First-principles data

Within LAK on r2SCAN geometries, an In atom (bonded to 4 O; 3.09 Å from the defect) at interstitial H (charge +1; as a hydroxyl; nearest metals Ga at 2.5 Å, In at 2.7 Å, In at 2.8 Å, Ga at 3.1 Å and In at 3.1 Å) in glassy InGaZnO4 (remark: such values missed their lab check, which had only other elements; a learned potential made the glass) is found to have a quadrupole coupling constant C_Q of ¹¹⁵In of -146 MHz.